Calculated properties

Calculations on an O atom (bonded to 3 In and 1 Zn; 3.95 Å from the defect) at an O vacancy holding one H (charge -1; as H on metal; the missing O was bonded to 4 In; nearest metals In at 1.9 Å, In at 2.0 Å, In at 2.3 Å, In at 2.9 Å and Zn at 3.7 Å) in amorphous InZnO_x (In/Zn = 5/1) with r²SCAN (remark: such values missed their lab check; a learned potential made the glass; it may ionize in a larger cell; metals trap two of the electrons, and in HSE06 such forms are almost never as stable as charge +1) yield a ¹⁷O NMR quadrupolar coupling parameter C_Q of 1.90 MHz and a η (EFG) of 0.52.

With HSE06, we obtain for an interstitial Ni atom in cubic ordered Ga₀.₇₅Al₀.₂₅P in No. 215 (ordered alloy, chemical potentials referenced to the elemental phases) (remark: a lower state may be missing; a hybrid suits this metal reservoir poorly; not checked against measurements) a formation energy ΔEf with the Fermi level at the center of the bandgap of 1.12 eV, an equilibrium charge state for a mid-gap Fermi level of 0.00 e, an energy of formation for net charge +1 with the electron chemical potential at the VBM of 0.12 eV and an energy of formation for net charge 0 with the electron chemical potential at the VBM of 1.12 eV.

With one-shot HSE06 on r2SCAN+rVV10 orbitals and geometries, we obtain for a free-standing (101) film of 6 cation layers cut from anatase (I41/amd) TiO2 (2×1 cell, bare, doped with 1 Si for Ti per 39 Å² cell, dopants in the outermost cation layer) (remark: not checked against measurements; one-shot gaps come out too wide in this compound; the k-mesh can miss a band edge) a χ (dopant-side surface) of 4.46 eV, an EA (far face) of 4.27 eV and a calculated energy band gap (counting any surface states) of 4.13 eV.

Calculations on the reaction Mg-O-H* + SiMe3(NMe2) → Mg-O-SiMe3* + HNMe2 (next cycle's ligand exchange; following O-H* + MgCp2 → O-Mg(C5H5)* + CpH and then O-Mg(C5H5)* + H2O → O-Mg(OH)* + CpH; the grafted Mg is bonded to two O and one OH of the surface) on α-cristobalite SiO2(101) with 4.9 single silanols per nm² (1.63 nm² cell) with RPBE//r2SCAN+rVV10 (remark: r2SCAN+rVV10 missed its lab check on barriers; a higher saddle may lie on the way; other bonds change too; the reference surface relaxed to a lower form; the saddle covers only part of the step; the starting fragment isn't quite the equation's) yield an Ea,rev (from adsorbed products) of 1.55 eV and an overall activation energy (maximum energy increase from any state to any later state, including desorption) of 0.83 eV.

Calculations on an In atom (bonded to 6 O; 3.95 Å from the defect) at an O vacancy holding one H (charge +1; as H on metal; the missing O was bonded to 2 In and 2 Zn; nearest metals In at 1.9 Å, Zn at 2.0 Å, Zn at 2.4 Å, In at 2.6 Å and Ga at 3.5 Å) in amorphous In-Ga-Zn oxide (In:Ga:Zn = 5:1:3) with r²SCAN (remark: not checked against measurements; a learned potential made the glass; without the cell's charged background, about 0.2 eV higher per unit of positive charge; with the core hole its sign may differ) yield an initial-state ΔBE(In 1s) vs. the In mean in the defect-free film of -0.10 eV and an initial-state ΔBE(In 1s) vs. the same atom without the defect of 0.10 eV.

With PBEsol on HSE06 geometries, we obtain for Sc on Zr's site next to Ti on Zr's site in monoclinic ZrO2 in P21/c (charge 0, spin 1/2, about C1 symmetry, nucleus: O with 2 Zr at 2.18 to 2.26 Å and 1 Sc at 2.19 Å, with the most spin) (remark: a lower, rearranged state exists) an isotropic ¹⁷O hyperfine constant A_iso of -20.1 MHz, an anisotropic ¹⁷O hyperfine coupling constant b (A∥ = a + 2b) of -77.1 MHz, a CQ(¹⁷O) of -8.33 MHz and a Voronoi spin population of the atom of 0.529 electrons.

Calculations on a C atom (bonded to H and C, and to Hf of the surface) of intact adsorbed C2H2 on HfO₂(1̄11) (monoclinic, hydroxylated, 2.3 terminal OH nm⁻² + 2.3 bridging OH nm⁻²) (surface concentration Γ = 0.76 nm⁻²) with PBEsol ΔSCF on r2SCAN+rVV10 geometries (remark: not checked against measurements; a bond of the surface opens) yield a C 1s core-level shift with respect to C bound to H and another C in gaseous C₂H₂ of -3.64 eV.

With LDA, we obtain for rutile TiO₂–HfO₂ with (101) superlattice ordering (1 and 3 cation planes in turn, stress-free, space group Pc, the ideal rutile cell's axes, single domain at 0 K and fixed strain) (remark: the same calculation in r2SCAN+rVV10 missed its lab check; the cell is polar, so this may be a frozen ferroelectric's response; undoped rutile TiO2 comes out much too soft) a dielectric constant κ normal to the layers, averaged over the field range ±1 MV/cm of 34.4, a field-induced polarisation at E = 1 MV/cm out of plane, stiffer polarity of 2.95 μC/cm², a U at 1 MV/cm along the stacking direction, stiffer polarity of 1.48 J/cm³, an out-of-plane induced polarization at a field of 1 MV/cm, softer sense of 2.96 μC/cm² and a stored electrical energy per unit volume at 1 MV/cm normal to the layers, in the softer sense of 1.48 J/cm³.

With r2SCAN on HSE06 geometries, we obtain for Be on Ga's site next to a vacancy of N in wurtzite GaN in P63mc (charge +1, spin 1/2, about C3v symmetry, nucleus: Ga with 4 N at 1.94 to 1.95 Å, 3.22 Å from the atom with the most spin) (remark: this charge is never the stable one) a CQ(⁶⁹Ga) of -3.43 MHz and a Voronoi spin population of the atom of 0.002 electrons.

Calculations on a suspended 1.27 nm diameter [110]-oriented nanowire of cubic Co in No. 225 (30-atom repeat unit, axial transport at 300 K) with RPBE on rescaled PBEsol geometries (remark: not checked against measurements) yield a ballistic conductance Gb of 20.2 G₀, a ballistic conductance per unit area of 1.17 ×10¹⁵ S/m², a Sharvin conductance per unit area relative to the bulk value of 0.733, a conductivity relative to bulk at the same constant relaxation time of 0.788 and a G↑/(G↑ + G↓) in the ballistic limit (↑ = majority spin) of 43 %.

Calculations on Cr on Ti's site in anatase TiO2 in I41/amd (charge 0, spin 1, about C2v symmetry, nucleus: O with 2 Ti at 1.88 to 1.89 Å and 1 Cr at 2.06 Å, 2.06 Å from the atom with the most spin) with PBEsol on HSE06 geometries yield an isotropic ¹⁷O hyperfine constant A_iso of 0.52 MHz, an anisotropic ¹⁷O hyperfine coupling constant b (A∥ = a + 2b) of -1.80 MHz, a CQ(¹⁷O) of 1.29 MHz and a Voronoi spin population of the atom of 0.013 electrons.

Calculations on gaseous Sc(SMe)3⁻ (doublet, anion of: tris(methanethiolato)scandium) with ωB97X-D3(BJ) yield a center-to-ligand Sc-S separation of 2.485 Å and an angle S-Sc-S of 120 deg.

With r²SCAN, we obtain for rock-salt AlN co-doped with 8.33 at.% Ga and 8.33 at.% La (cation basis) (zero external stress, random alloy modelled by one Al₄₀Ga₄La₄N₄₈ SQS) (remark: not checked against measurements) an a-axis lattice constant of 4.220 Å.

With G0W0@ωB97X-D3(BJ)//ωB97X-D3(BJ), we obtain for gaseous Sc(NMe2)2(OH) (name: bis(dimethylamido)(hydroxo)scandium) (remark: not checked against measurements) a binding energy of occupied level 7, counted from the highest, with levels of like energy grouped of 12.9 eV, a binding energy of occupied level 8, counted from the highest, with levels of like energy grouped of 13.5 eV, a binding energy of occupied level 9, counted from the highest, with levels of like energy grouped of 14.7 eV, a binding energy of occupied level 10, counted from the highest, with levels of like energy grouped of 15.1 eV, a binding energy of occupied level 11, counted from the highest, with levels of like energy grouped of 15.1 eV and a binding energy of occupied level 12, counted from the highest, with levels of like energy grouped of 15.5 eV.

With G0W0@ωB97X-D3(BJ)//ωB97X-D3(BJ), we obtain for gaseous n-C4F9 (name: nonafluorobutyl radical) (remark: not checked against measurements) a binding energy of occupied level 1, counted from the highest, with levels of like energy grouped of 10.5 eV, a binding energy of occupied level 2, counted from the highest, with levels of like energy grouped of 13.7 eV, a binding energy of occupied level 3, counted from the highest, with levels of like energy grouped of 15.3 eV, a binding energy of occupied level 4, counted from the highest, with levels of like energy grouped of 16.0 eV, a binding energy of occupied level 5, counted from the highest, with levels of like energy grouped of 16.2 eV and a binding energy of occupied level 6, counted from the highest, with levels of like energy grouped of 16.5 eV.

With r²SCAN, we obtain for an interstitial Li atom in zircon (ZrSiO₄) (in the lowest-lying minimum on its diffusion path) (remark: not checked against measurements) a lowest principal value of the defect elastic dipole, q = +1, Fermi energy at the valence-band maximum (expansion positive) of 1.7 eV, an intermediate principal component of the defect elastic dipole in charge state +1, Fermi energy at the valence-band maximum, positive for a defect that expands the host of 6.0 eV and a maximum eigenvalue of the elastic dipole tensor Pij for q = +1 and EF = E_VBM (positive = expansive) of 7.4 eV.

Calculations on the reaction Cu(hfac)(cod)(g) + 3 Al(CH3)3(g) → CuAl2(s) + Al(hfac)(CH3)2(g) + cod(g) + 7/3 CH3CCH(g) + 35/6 H2(g) (cod: 1,5-cyclooctadiene, hfac: hexafluoroacetylacetonate) with rev-vdW-DF2 (remark: this method missed its lab check, putting depositions too far uphill) yield a ΔEel for the reaction of 4.15 eV, a reaction free energy at 200 °C with each gas at 1 bar of 0.05 eV, a reaction free energy at 300 °C with each gas at 1 bar of -0.61 eV and a reaction free energy at 400 °C with each gas at 1 bar of -1.27 eV.

Calculations on the 48 Zn atoms in amorphous In-Zn oxide (In:Zn = 1:2) (defect-free, quenched sample 4) with HSE06 on r2SCAN geometries (remark: such values missed their lab check; a learned potential made the glass) yield an all-site mean magnitude of C_Q (eQV_zz/h) for ⁶⁷Zn of 21.0 MHz, a mean absolute value of C_Q (e²qQ/h) for ⁶⁷Zn in the 38 ZnO4 polyhedra of 19.8 MHz and a mean absolute value of C_Q (e²qQ/h) for ⁶⁷Zn in the 8 ZnO5 polyhedra of 19.6 MHz.

Calculations on the reaction Ti(N(CH3)2)3(Cp)* → Ti(N(CH3)2)2(Cp)* + N(CH3)2* on Si-terminated C54-TiSi2(111) precovered with 13.2 H per nm² (slab cell with a surface area of 1.82 nm²) with harmonic transition-state theory on rev-vdW-DF2 (remark: this method missed its lab check on clean surfaces' barriers; the surface itself rearranges; the layer rearranges into a lower form than its reference; counts from the reactant's rearranged layer; the top may be too high, as its layer is in a higher form than the reactant's; the search may have missed a lower arrangement of the layer; may include a further rebuilding of the surface; may be too fast, as any rise to the separated fragments isn't counted) yield a log10(k1/s⁻¹), forward step, T = 200 °C of -0.2, a log10(k1/s⁻¹), forward step, T = 300 °C of 1.9 and a log10(k1/s⁻¹), forward step, T = 400 °C of 3.3.

Calculations on a C atom (bonded to H and 2 C, and to Pd of the surface; one of 3 alike) of intact adsorbed pyridine on bare Pd(111) surface (surface concentration Γ = 0.95 nm⁻²) with r2SCAN on r2SCAN+rVV10 geometries yield an initial-state Bader charge of C (no core hole) of -0.03 e, a final-state Bader charge of C, including the core-hole charge of -1.18 e and a core-hole-induced increase in the adsorbate's Bader electron count (overestimates CT) of 0.85.

With PBEsol ΔSCF on r2SCAN+rVV10 geometries, we obtain for a surface W atom (bonded to H and 10 W; level with the adsorbate-free surface's top heavy atom; one of 7 alike) beside the adsorbed product of the step SiH2* → SiH* + H* (earlier: SiH4 dissociates at its bond to H, then the fragment gives H to the face) on bare W(110) surface (surface concentration Γ = 0.88 nm⁻²) (remark: its lab check passed, but had no case like this; the product may have lower forms) a binding energy of the W 4f7/2 photoemission line (zero at the Fermi level, calibrated using one measured line) of 31.21 eV and a W 4f7/2 BE shift from the substrate signal of -0.18 eV.

With BEEF-vdW on rev-vdW-DF2 geometries, we obtain for an ordered monolayer of the sulfonic acid C10H5F17O3S (R-SO3H → RSO3* + H*, R = 1H,1H,2H,2H-perfluorodecyl, H* on a surface anion) on bare hexagonal La2O3(0001) (2.49 molecules per nm², 1 per cell) (remark: not checked against measurements; includes a rearrangement of the surface) an average reaction energy per adsorbate (uncoated surface and gas as reference, negative = favourable) of -3.18 eV.

With HSE06 on r2SCAN geometries, we obtain for a Zn atom (bonded to 4 O; 3.98 Å from the defect) at an O vacancy (charge +2; the missing O was bonded to 1 Ga and 2 Zn; nearest metals Zn at 2.4 Å, Ga at 2.4 Å, Zn at 3.0 Å, Zn at 3.2 Å and Zn at 3.5 Å) in amorphous GaZnO_x (Ga/Zn = 1/2) (remark: such values missed their lab check; a learned potential made the glass) a ⁶⁷Zn quadrupolar coupling constant C_Q of 28.6 MHz.

Calculations on the reaction cyclo[CH(SiI)CHCHCHCH]* → cyclo[CH(Si)CHCHCHCH]* + I* on Co/Si-terminated CoSi2(110) with RPBE//rev-vdW-DF2 (remark: not checked against measurements) yield a reaction energy with each species adsorbed separately of -0.62 eV.

Calculations on a Zn atom (bonded to 4 O; to 6 O without the defect; 2.45 Å from the defect) at an O vacancy holding one H (charge +1; as H on metal; the missing O was bonded to 2 Ga and 2 Zn; nearest metals Ga at 1.7 Å, Ga at 2.2 Å, Zn at 2.5 Å, Zn at 2.5 Å and Zn at 2.9 Å) in amorphous GaZnO_x (Ga/Zn = 2/1) with r²SCAN (remark: such values missed their lab check; a learned potential made the glass; the sign means little, as η is near 1) yield a ⁶⁷Zn quadrupolar coupling constant C_Q of -27.0 MHz and a η (EFG) of 0.97.

Calculations on Mg in place of one N atom in the top plane of the N-terminated ε-TaN(10-11) surface (Mg relaxes off the site) with RPBE on rescaled rev-vdW-DF2 geometries (remark: the same calculation in rev-vdW-DF2 missed its lab check on pure metals) yield a replacement energy of N by Mg, with solid Mg as the Mg source and gaseous NH₃ minus 3/2 H₂ as the N reservoir of 1.63 eV.

With PBEsol ΔSCF on r2SCAN+rVV10 geometries, we obtain for an O atom (bonded to 2 O) of intact adsorbed O3 on bare (100)-oriented germanium surface with asymmetric dimers in a primitive (2×2) pattern (surface concentration Γ = 0.78 nm⁻²) (remark: not checked against measurements; at best metastable, as a reacted form is lower; less sure, as electrons probably drifted into a level that the hole pulls down) a core-level O 1s binding-energy shift relative to O bonded to 2 O in gaseous O₃ of -9.29 eV.

With RPBE//rev-vdW-DF2, we obtain for the reaction Ni(CH3)Cl* + H* → NiCl* + CH4* on Al-terminated Ni2Al3(10-11) (remark: the saddle is only one stage's, and another may be higher; DFT didn't follow the whole path) a barrier height from the separately adsorbed reactants of 1.12 eV.

Calculations on an In atom (bonded to 6 O at 2.09 to 2.51 Å) in amorphous InGaO_x (In/Ga = 1/1) (non-defective cell, melt-quench realization 8) with HSE06 on r2SCAN geometries (remark: such values missed their lab check, which had only other elements; a learned potential made the glass; the sign means little, as η is near 1) yield a QCC C_Q for In-115 of 197 MHz.

With r²SCAN, we obtain for an O atom (bonded to 2 In and 1 Ga; 3.13 Å from the defect) at interstitial H (charge +1; as a hydroxyl; nearest metals In at 2.6 Å, In at 2.6 Å, In at 2.6 Å, Zn at 2.7 Å and Zn at 3.0 Å) in amorphous InGaZnO4 (cooled at 3 K/ps) (remark: such values missed their lab check; a learned potential made the glass) a ¹⁷O NMR quadrupolar coupling parameter C_Q of 4.91 MHz and a η (EFG) of 0.22.

With GGA-PBEsol, we obtain for the band of the Ti-N stretch of N bonded to Mo and five Ti (one mode per cell) at the reacting site after the step MoO2Cl2 → MoO2Cl* + Cl* on TiN(100), clean surface (1.2 nm² per periodic cell) (remark: the product may have lower forms) an average interatomic distance in the bonds that stretch of 2.183 Å.

With RPBE on r2SCAN geometries, we obtain for Fe diffusion by exchange with a vacancy in cubic Mo₃Si in No. 223 (substitutional on the Mo site, paired with V_Mo) a Fe magnetic moment in the lowest-energy configuration of 1.61 μ_B.